First-principles data

GGA-PBE run on Cs2CaZnBr6 (space group #225) finished: bulk modulus B = 23 GPa
PET-OMat-S (machine-learned potential) run on ordered TaAs0.25P0.75 (space group #5) finished: bulk modulus B = 203 GPa
MACE-MPA-0 (machine-learned potential) run on CoCuAl2 (space group #123) finished: bulk modulus B = 157 GPa
PET-MAD-S 1.6 (machine-learned potential) run on AlIn4GaN6 (space group #8) finished: bulk modulus B = 158 GPa
GGA-PBE run on ordered W0.5Mo0.5Si2 (space group #11) finished: bulk modulus B = 212 GPa
GGA-PBEsol run on Cs2LiGaH5F (space group #8) finished: bulk modulus B = 15 GPa
MACE-MPA-0+D3(BJ) (machine-learned potential) run on ordered InSe0.5S0.5 (space group #187) finished: bulk modulus B = 28 GPa
GGA-PBEsol run on InScGa2O6 (space group R3) finished: bulk modulus B = 195 GPa
MACE-MPA-0 (machine-learned potential) run on LaTeO (space group #64) finished: bulk modulus B = 63 GPa
SevenNet-l3i5 (machine-learned potential) run on Si2COS (space group #9) finished: bulk modulus B = 55 GPa
GGA-PBEsol run on Ta2NbN3 (space group #190) finished: bulk modulus B = 319 GPa
GFN1-xTB (tight binding) run on GaAl2As3 (space group #71) finished: bulk modulus B = 81 GPa
PET-OMAD-S (machine-learned potential) run on ordered Ta0.5Nb0.5N (space group #187) finished: bulk modulus B = 305 GPa
PET-OMAD-S+D3(BJ) (machine-learned potential) run on ordered GaAs0.8Sb0.2 (space group #8) finished: bulk modulus B = 65 GPa
GFN1-xTB (tight binding) run on SnSi5C6 (space group #156) finished: bulk modulus B = 201 GPa
MACE-MPA-0 (machine-learned potential) run on Na2LiGa3S3Se3 (space group #157) finished: bulk modulus B = 41 GPa
GGA-PBE run on beta-gallium oxide (space group #12) finished: bulk modulus B = 156 GPa; vs measured: bulk modulus = 185 GPa (β, single crystal)
r2SCAN meta-GGA run on AgCuSn (space group I4/mmm) finished: bulk modulus B = 77 GPa
PET-OMAD-S (machine-learned potential) run on Al3P2As (space group #31) finished: bulk modulus B = 78 GPa
PET-MAD-S 1.6 (machine-learned potential) run on ordered CdTe0.75Se0.25 (space group #215) finished: bulk modulus B = 40 GPa
GGA-PBE run on tungsten finished: bulk modulus B = 304 GPa; vs measured: bulk modulus = 311 GPa (bcc)
PET-MAD-S 1.6 (machine-learned potential) run on ordered Zr0.5Ti0.5GeSi (space group #5) finished: bulk modulus B = 110 GPa
GGA-PBEsol run on MoCrC2 (space group P-3m1) finished: bulk modulus B = 359 GPa
GGA-PBEsol run on ordered Mg0.25Zn0.75SiO3 (space group #5) finished: bulk modulus B = 92 GPa
GGA-PBEsol run on In2GaSb2Bi (space group Imm2) finished: bulk modulus B = 44 GPa
PET-MAD-S 1.6 (machine-learned potential) run on CuHg3S4 (space group #25) finished: bulk modulus B = 59 GPa
MACE-MPA-0 (machine-learned potential) run on scandium niobate (space group #15) finished: bulk modulus B = 142 GPa
EAM (force field) run on Co3Cu (space group Pm-3m) finished: bulk modulus B = 167 GPa
PET-OMat-S (machine-learned potential) run on NiCu4 (space group #12) finished: bulk modulus B = 156 GPa
MACE-MPA-0 (machine-learned potential) run on Ni2AlAs (space group #26) finished: bulk modulus B = 120 GPa
PBE+D3 run on gallium phosphide finished: bulk modulus B = 76 GPa; vs measured: bulk modulus = 88.7 GPa (zincblende)
PET-OMAD-S+D3(BJ) (machine-learned potential) run on ordered ZnSn0.5Si0.5N2 (space group #7) finished: bulk modulus B = 176 GPa